We ran DFT-r2SCAN on Zr2TiPt4Si4 (Immm) (-1.2% uniaxial strain along [010]) and found that its lattice constant a is 4.044 Å, its lattice constant b is 6.692 Å, its lattice constant c is 12.97 Å, its density is 10.63 g/cm³, its mean distance to the nearest neighbour is 2.501 Å and its shortest distance from Si to its first shell of neighbours is 2.357 Å.
We ran DFT-r2SCAN on Sc2InGa2N5 (P1) and found that its calculated band gap is 2.47 eV.
We ran LAK on trigonal Ca₂PdAu₃Ga₂ (P3m1, #156) (remark: doubtful: it includes the strain energy of another functional's geometry) and found that its formation energy is -0.60 eV/atom.
When Ru4CoNi3 (Imm2) is calculated with DFT-r2SCAN (remark: without LO-TO splitting), the highest zone-center phonon is 277 cm-1.
We ran SevenNet-l3i5+D3(BJ) (machine-learned potential) on tetragonal LaSnO₂Br (I4mm, #107) and found that its bulk modulus is 33 GPa.
When monoclinic Mo₃SSe₅ (Cm, #8) (biaxially strained by +1.5% in the (001) plane) is calculated with HSE06+D3(BJ), the calculated band gap is 1.44 eV.
We ran DFT-r2SCAN on tetragonal Ca₃W₂O₇ (I4/mmm, #139) and found that its volume is 12.7 Å³/atom.
When trigonal BaRhO₆Br (P312, #149) is calculated with DFT-PBEsol (remark: doubtful), the static dielectric constant is 20.1.
We ran MACE-MPA-0 (machine-learned potential) on tetragonal Ag₃InAl₂Se₆ (I-42d, #122) and found that its bulk modulus is 47 GPa.
When half-Heusler HfPtPb is calculated with AM05 (remark: without LO-TO splitting), the highest zone-center phonon is 155 cm-1.
When orthorhombic Sr₂Au₂Bi (Cmmm, #65) is calculated with r2SCAN+SOC, the volume is 28.5 Å³/atom.
When rhombohedral LuAsO₃ (R3m, #160) is calculated with DFT (LDA), the bulk modulus is 86 GPa.
We ran PET-OMat-S (machine-learned potential) on rhombohedral HgAlSbSe (R3m, #160) and found that its lowest optical phonon at the zone centre (negative if imaginary) is 29.21 cm⁻¹.
When Cd2Ga2O5 (R3m) (+3.6% shear strain between [0001] and [11-20]) is calculated with DFT-PBEsol, the calculated band gap is 0.00 eV.
When monoclinic BaZrS₄ (C2/c, #15) (lattice fixed to that of BaTiS₄) is calculated with DFT-HSE06, the calculated band gap is 2.67 eV.
When tetragonal Hf₆CuAuAl₄ (I4/mmm, #139) is calculated with DFT-PBEsol (remark: without LO-TO splitting), the highest zone-center phonon is 318 cm-1.
When C15 UAl₂ (under uniaxial strain of +3% in the [001] direction, other dimensions fixed) is calculated with DFT-PBEsol, the magnetic moment is 0.82 μB/atom.
We ran BEEF-vdW on rhombohedral Ga₇N₂As₃Sb₂ (R3m, #160) (under an applied pressure of 0.5 GPa) and found that its density of states within about 0.4 eV of the Fermi level is 0.146 states/eV per atom.
We ran DFT-r2SCAN on cubic NiTaF₆ (Fm-3m, #225) and found that its calculated band gap is 0.00 eV.
When rhombohedral In₅P₄Sb (R3m, #160) is calculated with PET-OMat-S (machine-learned potential), the elastic constant C44 is 23.46 GPa, the Poisson's ratio (Hill average) is 0.282, the Vickers hardness (empirical estimate) is 3.930 GPa, the longitudinal speed of sound in a polycrystal is 4.217 km/s, the transverse speed of sound in a polycrystal is 2.325 km/s and the elastic Debye temperature is 253.2 K.
When Ba2FeTaO6 (P4/mmm) (-0.8% biaxial strain in the (001) plane) is calculated with DFT-r2SCAN (remark: not the ground state), the volume is 13.4 Å³/atom.
We ran r2SCAN+D3(BJ) on triclinic PdO₂F₅ (P1, #1) (-1.2% strain applied along the [001] axis) and found that its density of states within about 0.2 eV of the Fermi level is 0.660 states/eV per atom, its energy relative to the unstrained cell is 0.193 meV/atom and its uniaxial stress, positive in tension is -0.397 GPa.
When Sc5Ag4In (P4/mmm) is calculated with MS2 (remark: doubtful: it includes the strain energy of another functional's geometry), the formation energy is -0.35 eV/atom.
We ran DFT-PBEsol on orthorhombic Ba₂ScNbO₆ (Amm2, #38) and found that its lattice constant a is 8.207 Å, its lattice constant b is 5.812 Å, its lattice constant c is 5.828 Å, its density is 6.075 g/cm³, its mean distance to the nearest neighbour is 2.131 Å and its shortest distance from Ba to its first shell of neighbours is 2.768 Å.